Calculated properties

crystal & symmetry & method & result \\
\hline
Tl4Nb2O7 & P-3m1 & r2SCAN+rVV10 & calculated monolayer band gap 3.13 eV; calculated smallest direct gap of the isolated layer 3.41 eV; calculated E$_g$ (monolayer, with SOC) 3.01 eV \\
PdSnSe$_4$ & P2/m & HSE & calculated monolayer band gap 1.15 eV \\